First-principles data

Calculations on rhombohedral ordered LiCd0.5Zn0.5P (No. 160) (biaxially strained by -1% in the (0001) plane) with PBEsol yield a (0001) out-of-plane strain of 0.480 %. Calculations on rhombohedral K1 S2 Y1 (No. 166) (biaxially strained by -3% in the (0001) plane) with PBE yield a (0001) out-of-plane strain of 1.853 %. Calculations on trigonal O2 Ti1 (No. 154) (biaxially strained by -1.5% in the (0001) plane) with PBEsol yield a (0001) out-of-plane strain of 1.820 %. Calculations on hexagonal B2 Mn1 (No. 191) (biaxially strained by -0.8% in the (0001) plane) with PBEsol yield a (0001) out-of-plane strain of 0.672 %. With PBE, we obtain for rhombohedral La5 O9 Y1 (No. 146) (biaxially strained by +3.6% in the (0001) plane) a (0001) out-of-plane strain of -4.426 %. Calculations on hexagonal Hf1 N2 W1 (No. 174) (biaxially strained by +1.5% in the (0001) plane) with r2SCAN yield a (0001) out-of-plane strain of -0.686 %. With PBEsol, we obtain for trigonal Au2 Li1 (No. 164) (biaxially strained by +3.6% in the (0001) plane) a (0001) out-of-plane strain of -2.445 %. Calculations on hexagonal ordered Ge1.5Si1.5N4 (No. 174) (biaxially strained by -2% in the (0001) plane) with PBE yield a (0001) out-of-plane strain of 0.902 %. With rev-vdW-DF2, we obtain for hexagonal Mo1 Se1 Te1 (No. 187) (biaxially strained by +1.5% in the (0001) plane) a (0001) out-of-plane strain of -0.706 %. With PBE+D3(BJ), we obtain for trigonal ordered Mo0.75W0.25S1.25Se0.75 (No. 156) (biaxially strained by -0.8% in the (0001) plane) a (0001) out-of-plane strain of 0.290 %. Calculations on trigonal C2 Si1 Ti1 (No. 156) (biaxially strained by +2.4% in the (0001) plane) with PBE yield a (0001) out-of-plane strain of -1.349 %. Calculations on rhombohedral Al1 C2 Cu1 O6 (No. 148) (biaxially strained by -1.5% in the (0001) plane) with PBEsol yield a (0001) out-of-plane strain of 1.530 %. With PBEsol, we obtain for rhombohedral O3 Sn1 Zn1 (No. 155) (biaxially strained by +1% in the (0001) plane) a (0001) out-of-plane strain of -0.888 %. With PBE, we obtain for rhombohedral Al3 Ga4 P7 (No. 160) (biaxially strained by +1% in the (0001) plane) a (0001) out-of-plane strain of -0.442 %. Calculations on hexagonal Mo1 Ru4 (No. 187) (biaxially strained by +1% in the (0001) plane) with PBEsol yield a (0001) out-of-plane strain of -0.618 %. Calculations on trigonal ordered PtS0.25SeTe0.75 (No. 156) (biaxially strained by -0.75% in the (0001) plane) with PBE+D3(BJ) yield a (0001) out-of-plane strain of 0.967 %. Calculations on trigonal S2 Se2 Ta1 W1 (No. 156) (biaxially strained by +1.2% in the (0001) plane) with r2SCAN+D3(BJ) yield a (0001) out-of-plane strain of -0.341 %. With PBEsol, we obtain for trigonal Al2 Ge2 La1 (No. 164) (biaxially strained by +1.5% in the (0001) plane) a (0001) out-of-plane strain of -1.298 %. With PBEsol, we obtain for TaNb4N5 (P-6m2) (+1% biaxial strain in the (0001) plane) a (0001) out-of-plane strain of -0.357 %. Calculations on trigonal Hf1 Pt1 Te6 V1 (No. 156) (biaxially strained by +0.75% in the (0001) plane) with PBE+D3(BJ) yield a (0001) out-of-plane strain of -0.584 %. With PBE, we obtain for NiAs-type FeSe (biaxially strained by +0.75% in the (0001) plane) a (0001) out-of-plane strain of -0.412 %. Calculations on YNb3C3 (P-6m2) (+3% biaxial strain in the (0001) plane) with PBE yield a (0001) out-of-plane strain of -4.883 %. With PBEsol, we obtain for hexagonal Cr1 N2 W1 (No. 187) (biaxially strained by -0.5% in the (0001) plane) (remark: doubtful) a (0001) out-of-plane strain of 0.200 %. With PBEsol, we obtain for Pb2ZrTiO6 (R3m) (-1.6% biaxial strain in the (0001) plane) a (0001) out-of-plane strain of 1.331 %. Calculations on rhombohedral Mn3 O6 Te1 (No. 148) (biaxially strained by +1% in the (0001) plane) with PBE (remark: not the ground state) yield a (0001) out-of-plane strain of -1.084 %. With PBEsol, we obtain for hexagonal Hf1 Si1 Ti1 (No. 194) (biaxially strained by +1.2% in the (0001) plane) a (0001) out-of-plane strain of -0.750 %. With r2SCAN, we obtain for rhombohedral C6 Si1 Ta5 V2 (No. 160) (biaxially strained by +1% in the (0001) plane) a (0001) out-of-plane strain of -0.742 %. With PBE+D3(BJ), we obtain for 1T-HfS2 (P-3m1) (+0.8% biaxial strain in the (0001) plane) a (0001) out-of-plane strain of -0.307 %. Calculations on trigonal Hf2 Nb1 O6 (No. 164) (biaxially strained by +1.5% in the (0001) plane) with r2SCAN yield a (0001) out-of-plane strain of -1.924 %. With rev-vdW-DF2, we obtain for trigonal C1 Ge2 Pb1 (No. 156) (biaxially strained by -3% in the (0001) plane) a (0001) out-of-plane strain of 1.526 %. Calculations on trigonal Al1 N6 Sc2 Y3 (No. 156) (biaxially strained by -3% in the (0001) plane) with PBE yield a (0001) out-of-plane strain of 1.367 %. With r2SCAN, we obtain for trigonal ordered Ga0.5Al0.5N (No. 156) (biaxially strained by +1.6% in the (0001) plane) a (0001) out-of-plane strain of -0.800 %.